Calculated properties

Q: What does vdW-DF2 give for SiH$_3$(NiPr$_2$) adsorbate on the clean (111) surface of rhodium (coverage 1.01 per nm², reacted: split into SiC6H14N (on Rh) and 3 × H (on Rh), 3 Si-H bonds opened) (remark: the same calculation in r2SCAN+rVV10 missed its lab check; other products may be lower)?
A: The adsorption energy of the reacted state relative to the gas-phase molecule (negative if exothermic) is -2.63 eV.

Task: estimate the HSE result for missing oxygen atom in amorphous In-Ga-Zn oxide with In, Ga and Zn in the atomic ratio 1:1:2 (mean of the samples) (remark: a learned potential made the glass; not checked against measurements; the RPA puts such levels lower in energy).
Answer: E$_C$ − ε(+2/0) with each charge state at its lowest-energy site -0.03 eV

Task: estimate the r²SCAN-D4//ωB97X-D3(BJ) result for the NCO⁻ + Ti(NCO)$_3$ fragmentation channel in DEA to gaseous Ti(NCO)$_4$ (remark: not checked against measurements).
Answer: thermodynamic threshold (T = 0 K) 1.01 eV

Q: What does RPBE//r²SCAN+rVV10 give for the ligand transfer O* + Hhfac → O-H* + hfac*, which hands hfac to a top Hf atom (originally bonded to 5 O) on bare a-HfO$_2$ slab (1.19 nm² surface cell) (remark: not checked against measurements; one patch of a glass that a learned potential made)?
A: The adsorption energy of the reactant in the initial state, negative when bound is -0.08 eV and the ΔE from the separated reactants to the product is -1.22 eV.

Q: What does r²SCAN on r²SCAN+rVV10 geometries give for a surface Al atom (bonded to 5 O; 1.4 Å below the adsorbate-free surface's top heavy atom) beside intact adsorbed MoF6 on hydroxylated α-Al$_2$O$_3$(0001) termination with 15.3 μ-OH/nm² (adsorbate coverage of 0.73 per nm²) (remark: a bond of the surface opens)?
A: The net Bader charge of the aluminum atom in the ground state is 2.50 e and the atoms-in-molecules (AIM) charge on Al with the core vacancy present and its charge counted is 2.96 e.

Task: estimate the HSE06 on r²SCAN geometries result for an O atom (bonded to 1 In, 1 Ga and 1 Zn at 1.82 to 2.05 Å) (the higher in coupling of 2 such) in amorphous InGaZnO4 of low density (5.24 g/cm³) (defect-free, quenched sample 5) (remark: such values missed their lab check; a learned potential made the glass).
Answer: ¹⁷O NMR quadrupolar coupling parameter C_Q 5.71 MHz

Q: What does PBE0-D3(BJ)//ωB97X-D3(BJ) give for the gas-phase dissociative electron attachment e⁻ + SiH2FI → SiH2I + F⁻ (remark: not checked against measurements)?
A: The thermodynamic threshold (T = 0 K) is 2.93 eV.

Q: What does r²SCAN+rVV10 give for TiO$_2$ in the rutile structure ((110) film strained 50% of the way to the lattice of RhO2, space group Ima2) (remark: not checked against measurements)?
A: The relative contribution of O orbitals to the VB edge is 0.99 and the titanium character of the conduction-band-edge states is 0.97.

Task: estimate the PBEsol (partly with r²SCAN force constants) + T-matrix and Boltzmann transport result for the point defect Al$_\text{i}$ in zinc-blende GaAs [F$\bar{4}$3m] (defects of charge +1 at 1 × 10²⁰ cm⁻³, no scattering by free electrons or holes) (remark: the same calculation in r2SCAN missed its lab check on dopants that give free carriers; the defect's scattering is probably a little low).
Answer: κ$_{lat}$ at 300 K with boundary scattering (L = 20 nm) 4.59 W/mK, κ$_{lat}$ at 300 K with boundary scattering (L = 100 nm) 8.28 W/mK and κ$_{lat}$ at 300 K with boundary scattering (L = 1000 nm) 14.1 W/mK

Q: What does scalar-relativistic LDA give for an isolated neutral Na–Ta atom pair (most stable electronic state found, E = 0 for the dissociated atoms) (remark: not checked against measurements; lacks spin-orbit coupling, which matters here)?
A: The pair potential V(r) at r = 0.9 Å is 137.0 eV, the pair potential V(r) at r = 1 Å is 89.58 eV, the pair potential V(r) at r = 1.1 Å is 59.50 eV, the pair potential V(r) at r = 1.2 Å is 39.32 eV, the pair potential V(r) at r = 1.3 Å is 25.54 eV and the pair potential V(r) at r = 1.4 Å is 16.69 eV.

Task: estimate the r²SCAN result for boron interstitial impurity at the (101) twin interface in MnP-type NiSi (most stable site, solute coverage of 1 atom per 1.01 nm²).
Answer: smallest B-Ni spacing around the B solute 2.02 angstrom, smallest B-Si spacing around the B solute 2.14 angstrom, Bader partial charge of the B impurity atom -0.51 e and Voronoi volume of the B solute 9.1 Å³

Q: What does GGA-PBEsol give for the hcp Ru(0001) / C54 TiSi2(001) junction (listed from the bottom up, matched at 3:1 surface cells, strained by up to 1%, close-packed rows parallel, with a the shortest axis and c the longest) (remark: the same calculation in r2SCAN missed its lab check; an idealized interface)?
A: The work of adhesion between the lower Ru and the upper TiSi$_2$ is 5.21 J m-2.

Task: estimate the ωB97M-V//ωB97X-D3(BJ) result for gaseous AlH2(OEt) (name: ethoxodihydridoaluminium).
Answer: E(cation//cation) − E(cation//neutral) -0.72 eV

Task: estimate the scalar-relativistic r²SCAN result for an isolated neutral Kr–Lu atom pair (unrestricted formalism, lowest electronic state obtained).
Answer: net number of unpaired electrons at 1.4 Å 1, net number of unpaired electrons at 1.5 Å 1, net number of unpaired electrons at 1.6 Å 1, net number of unpaired electrons at 1.8 Å 1, net number of unpaired electrons at 2 Å 1 and net number of unpaired electrons at 2.2 Å 1

Q: What does GGA-PBEsol give for anatase TiO2 with 2 Gd for Ti and 1 O vacancy in 16 formula units (lowest arrangement found, stress-free, space group P1, the ideal anatase cell's axes a ≤ b, single domain at 0 K and fixed strain) (remark: the same calculation in r2SCAN+rVV10 missed its lab check; the anatase cell is probably only metastable; seems to include a switch that may be irreversible; the cell is polar, so this may be a frozen ferroelectric's response)?
A: The secant permittivity along b between ±1 MV/cm is 80.6, the change in b-axis polarization from 0 to 1 MV/cm, for the stiffer sign of the field is 4.13 μC/cm2, the b-axis energy storage density (ESD) at 1 MV/cm in the stiffer sense is 2.02 J/cm³, the field-induced polarization at 1 MV/cm along b in the softer sense is 9.97 μC/cm2 and the b-axis energy storage density (ESD) at 1 MV/cm in the softer sense is 2.26 J/cm³.

Task: estimate the optB88-vdW//rev-vdW-DF2 result for adsorbed CH$_3$NHCCH$_2$ on Ru(0001) (remark: the same calculation in rev-vdW-DF2 missed its lab check).
Answer: E$_f$ [CH$_4$(g)/NH$_3$(g)/H$_2$(g) reference] 1.87 eV

Q: What does r²SCAN give for a near-interface O vacancy with 2 N substituting for 2 adjacent O in model 2 of a-SiO$_2$ on a-InGaZnO$_4$ (3.2 Å into the a-InGaZnO$_4$ from interface 1) (remark: one site in one model; a nearby site is lower; a lower state of another sort isn't counted; a lower structure may be missing; the defect moves or rebonds away from this site; includes a wider rearrangement of the stack; an unsure charge correction; not checked against measurements)?
A: The passivation energy E$_{pass}$ with N$_2$ and O$_2$ molecules as atom reservoirs, negative for exothermic, at mid-gap E$_F$ of amorphous InGaZnO$_4$ is 3.75 eV.

Task: estimate the GGA-PBEsol result for a single Lu vacancy on Al$_3$Lu(100) (L12 structure, Al/Lu termination) (without reconstruction, thermodynamically most stable termination) (remark: not checked against measurements).
Answer: effective formation energy, measured from the perfectly stoichiometric bulk crystal at 300 °C 0.59 eV

Q: What does B2GP-PLYP-D3(BJ)//ωB97X-D3(BJ) give for gaseous MoEt⁻ (quintet, anion of: ethylmolybdenum) (remark: spin-contaminated)?
A: The electronic energy difference E(septet) − E(quintet) is 0.37 eV.

Task: estimate the DD-RSH-CAM result for the point defect B$_\text{i}$ in alpha-AlF$_3$ [R$\bar{3}$c] (remark: a lower state may be missing; this method missed its lab check).
Answer: most positive thermodynamically stable charge state 3 e and lower limit of the stable charge states -3 e

Q: What does PBEsol ΔSCF on r²SCAN geometries give for a Ti atom (bonded to 1 O at 1.76 Å and 5 N at 2.04 to 2.31 Å; bonded to the added O; in the electrode's outer plane) at interstitial O (1.8 Å into the monoclinic ZrO2(010) from the electrode's outer plane) in a stack of O-enriched TiN(001)/monoclinic ZrO$_2$(010)/TiN(001) heterostructure (O excess of 5.5 nm⁻²) (remark: atoms' shifts narrowly missed their lab check; one small model of the interface; includes a wider rearrangement of the stack)?
A: The ΔE$_B$(Ti 2p) relative to the same atom in the defect-free system is -0.15 eV, the Ti 2p chemical shift due to initial-state effects, relative to the same atom in the defect-free system is -0.29 eV and the final-state term of ΔE$_B$(Ti 2p) relative to the same atom in the defect-free model is 0.14 eV.

Task: estimate the PBE0-D3(BJ) on r²SCAN+rVV10 geometries result for the reaction Al-O + H2O → Al-OH + H-O of one molecule with one Al-O bond in amorphous phase of Zr$_2$Al$_2$O$_7$ (for a representative 1.82 Å bond between the Al under attack (bound to 5 O) and the leaving-group O (bound to 1 Al and 2 Zr, at 108° and 136° to the bond)) (remark: barely checked against measurements; a learned potential made the glass; other bonds change too; probably about 0.2 eV too low, to judge by coupled cluster on molecules; the search is unsure in glasses with a metal; the attacked bond doesn't fully break; a higher saddle may lie on the way).
Answer: transition-state energy relative to the gas-phase molecule and pristine glass 1.10 eV

Q: What does PBE0-D3(BJ)//ωB97X-D3(BJ) give for the reaction SnH$_3$(SiH$_3$)(g) → SnH$_3$(g) + SiH$_3$(g) (remark: not checked against measurements)?
A: The bond dissociation energy D_0 is 2.78 eV.

Task: estimate the B2GP-PLYP-D3(BJ)//ωB97X-D3(BJ) result for fragmentation of the vapor-phase THF complex GeF$_4$(C4H8O) on electron capture into a GeF$_4$⁻ ion and a THF molecule (thf: tetrahydrofuran) (remark: not checked against measurements).
Answer: thermodynamic threshold (T = 0 K) -0.75 eV

Task: estimate the HSE06 on r²SCAN geometries result for a Ga atom (bonded to 4 O; 3.02 Å from the defect) at interstitial H (charge -1; as H on metal; nearest metals Ga at 1.8 Å, In at 1.8 Å, In at 2.9 Å, Ga at 3.0 Å and Ga at 3.3 Å) in amorphous indium-gallium oxide (2:1 In:Ga) (remark: such values missed their lab check; a learned potential made the glass; usually not the lowest form at this charge).
Answer: C_Q(⁷¹Ga) -11.0 MHz

Q: What does GGA-PBEsol give for a single Ta adatom on α-cristobalite SiO2(101) with 4.9 F per nm² (unreacted with the surface) (remark: the same calculation in r2SCAN+rVV10 missed its lab check; rests on an intact structure that is metastable against reacting with the surface)?
A: The −E$_{ads}$, relative to the free atom (positive for stable adsorption) is 0.10 eV.

Task: estimate the r²SCAN+rVV10 result for the band of the N-H stretch of hydrogen-bonded NH3 bonded to Ga (the 3rd highest in wavenumber of 3 such; 3 modes per cell) on GaN(0001) with three NH$_2$ and one NH$_3$ per four surface Ga atoms (one adsorbate on each) (cell area 1.0 nm²) (remark: the slab has an unscreened polarization field).
Answer: intensity-weighted average harmonic wavenumber 3028 cm-1 and harmonic wavenumber with deuterium substituted for hydrogen 2184 cm-1

Q: What does PW6B95-D3(BJ)//ωB97X-D3(BJ) give for the exchange reaction AlCl₃(g) + AlI₃(g) → AlCl₂I(g) + AlClI₂(g) (remark: not checked against measurements)?
A: The reaction enthalpy ΔH$_r$ (298 K) is 2.6 kJ mol⁻¹.

Task: estimate the PBEsol on r²SCAN geometries result for Ni migration by the interstitial mechanism in Mo2N [I41/amd] (remark: not checked against measurements; the host's order may not be its lowest; the perfect host can distort, which makes this less sure; a lower, rearranged form of the interstitial may be missing).
Answer: migration energy for three-dimensional diffusion 2.23 eV and highest saddle-point energy along the Ni diffusion path relative to bulk Ni 4.48 eV

Q: What does binary-encounter-Bethe (BEB) theory on Hartree-Fock orbitals with an ωB97M-V threshold give for gaseous Pd(allyl)F (name: (allyl)fluoropalladium) (remark: not checked against measurements; Hartree-Fock's electronic state may differ from DFT's)?
A: The electron-impact total ionization cross section (TICS) at 70 eV is 12.5 Å², the electron-impact total ionization cross section (TICS) at 100 eV is 12.7 Å², the electron-impact total ionization cross section (TICS) at 200 eV is 10.7 Å², the electron-impact total ionization cross section (TICS) at 500 eV is 6.68 Å² and the electron-impact total ionization cross section (TICS) at 1000 eV is 4.15 Å².

Task: estimate the LAK on r²SCAN geometries result for an In atom (bonded to 5 O and 1 H; to 6 O without the defect; 2.12 Å from the defect) at an O vacancy holding one H (charge +1; as H on metal; the missing O was bonded to 2 In and 2 Zn; nearest metals Zn at 2.0 Å, In at 2.2 Å, In at 2.2 Å, Zn at 2.5 Å and Zn at 3.5 Å) in amorphous 2:1:1 indium-gallium-zinc oxide (remark: such values missed their lab check, which had only other elements; a learned potential made the glass).
Answer: ¹¹⁵In nuclear quadrupole coupling constant (C_Q) -103 MHz

Q: What does rev-vdW-DF2 give for a single Sb_Si defect 0.4 Å beneath the Si-terminated TaSi$_2$(10$\bar{1}$2) surface (remark: this method missed its lab check on pure metals)?
A: The E$_{subst}$ for Sb replacing Si, with μ(Sb) = E(SbH$_3$, gas) − (3/2)E(H$_2$, gas) and μ(Si) = E(solid Si) per atom is -2.14 eV and the solute segregation energy (zero at the corresponding site 4.2 Å deep, negative where this site is more stable) is -2.34 eV.